DFT results

ThRhP (No. 216) was studied in DFT-PBEsol (remark: doubtful: the cell is unstable against strain in DFT), where its elastic constant C11 equals 199.6 GPa, its elastic constant C12 equals 111.5 GPa and its elastic constant C44 equals -8.33 GPa. MgCo4Zn3 (P4/mmm) was studied in DFT-r2SCAN (remark: doubtful: the cell is unstable against strain in DFT), where its elastic constant C11 equals 119.3 GPa, its elastic constant C12 equals 194.1 GPa, its elastic constant C13 equals 78.08 GPa, its elastic constant C33 equals 180.4 GPa and its elastic constant C44 equals 77.88 GPa. Within PET-MAD-S 1.6 (machine-learned potential), GeHf2C2Sn (I-4m2) (remark: doubtful: it relaxed to a cell whose proportions differ from the given one's by over 8%) is found to have an elastic constant C11 of 158.7 GPa, an elastic constant C12 of 62.36 GPa, an elastic constant C13 of 100.8 GPa, an elastic constant C33 of 217.1 GPa and an elastic constant C44 of -151.3 GPa. WCu4 (R-3m) (on the lattice of WPd4) was studied in PET-OMat-S (machine-learned potential), where its elastic constant C11 equals 94.24 GPa, its elastic constant C12 equals 96.12 GPa, its elastic constant C13 equals 19.88 GPa, its elastic constant C33 equals 86.31 GPa and its elastic constant C44 equals 25.55 GPa. CaZnSe2 (No. 122) was studied in WC (remark: doubtful: the cell is unstable against strain in DFT), where its elastic constant C11 equals 108.3 GPa, its elastic constant C12 equals 48.68 GPa, its elastic constant C13 equals 30.98 GPa, its elastic constant C33 equals 25.17 GPa and its elastic constant C44 equals 8.98 GPa. Within MACE-MPA-0 (machine-learned potential), TaPdAg (I4mm) (remark: doubtful: the cell is unstable against strain in DFT) is found to have an elastic constant C11 of 189.9 GPa, an elastic constant C12 of 203.7 GPa, an elastic constant C13 of 137.5 GPa, an elastic constant C33 of 342.0 GPa and an elastic constant C44 of 88.32 GPa. Within DFT-HSE06, Ti2Co (No. 140) (remark: doubtful: the cell is unstable against strain in DFT) is found to have an elastic constant C11 of 191.7 GPa, an elastic constant C12 of 213.4 GPa, an elastic constant C13 of 74.13 GPa, an elastic constant C33 of 292.9 GPa and an elastic constant C44 of 42.41 GPa. Hf2Nb5 (I4/mmm) was studied in SevenNet-0 (machine-learned potential), where its elastic constant C11 equals 168.6 GPa, its elastic constant C12 equals 123.7 GPa, its elastic constant C13 equals 114.8 GPa, its elastic constant C33 equals 123.9 GPa and its elastic constant C44 equals -6.22 GPa.